First-principles data

Compound	Symmetry	Theory	Result
majindeite (Mg2Mo3O8)	-	hybrid DFT (HSE06)	calculated smallest valence-to-conduction band separation at the same k-point 3.04 eV; calculated Eg^SOC 3.04 eV; density ρ 5.46 g cm⁻³
LiAl5Sb5I	No. 31	HSEsol	calculated smallest valence-to-conduction band separation at the same k-point 1.76 eV; density ρ 4.16 g cm⁻³; decomposition energy ΔEd (compound minus competing phases) 49 meV atom⁻¹
SrMn4(PO4)6	No. 148	hybrid DFT (HSE06)	calculated smallest valence-to-conduction band separation at the same k-point 3.26 eV; density ρ 3.52 g cm⁻³; decomposition energy ΔEd (compound minus competing phases) 50 meV atom⁻¹
CdZn4Te4S	No. 44	hybrid DFT (HSE06)	calculated smallest valence-to-conduction band separation at the same k-point 2.02 eV; calculated Eg^SOC 1.79 eV
Li4UO5	No. 87	hybrid DFT (HSE06)	calculated smallest valence-to-conduction band separation at the same k-point 4.11 eV; calculated Eg^SOC 3.62 eV
Li5W3O11(OH)	No. 2	hybrid DFT (HSE06)	calculated smallest valence-to-conduction band separation at the same k-point 6.06 eV; calculated Eg^SOC 6.02 eV
NaLaO(SO4)	No. 14	DFT (r2SCAN)	calculated smallest valence-to-conduction band separation at the same k-point 5.32 eV
Mg8ZnN6	No. 193	hybrid DFT (HSE06)	calculated smallest valence-to-conduction band separation at the same k-point 2.18 eV